First-principles data

crystal, space group, theory, remark, energy of mixing from ScCuO2 and ScRbO2 in the R-3m structure [meV/atom]
scandium rubidium copper oxide Sc3RbCu2O6, C2/m, r2SCAN meta-GGA, doubtful: the cell and its end members may not have kept one structure, 140.9